crystal	symmetry	case	functional	remark	result
AlZr	Cmcm	Al-rich by 0.2 at.%	RPBE + transition-state theory with r2SCAN vibrations	the same calculation in r2SCAN missed its lab check on diffusion in compounds; a lower path may exist	Arrhenius activation energy at 300 °C of the net-transport (not tracer) diffusivity of whole formula units (along a) 3.52 eV; log10 of the net-transport (not tracer) diffusivity of whole formula units in cm²/s at 100 °C (along a) -49.8; log10 of the net-transport (not tracer) diffusivity of whole formula units in cm²/s at 300 °C (along a) -33.3; log10 of the net-transport (not tracer) diffusivity of whole formula units in cm²/s at 400 °C (along a) -28.7
BH2F adsorbed on Rh(211)	-	-	optB88-vdW//rev-vdW-DF2	the same calculation in rev-vdW-DF2 missed its lab check on binding energies; some starts fell apart, so it may be short-lived	harmonic free energy of adsorption at 10 Pa (200 °C) -0.81 eV; harmonic free energy of adsorption at 10 Pa (300 °C) -0.57 eV; harmonic free energy of adsorption at 10 Pa (400 °C) -0.33 eV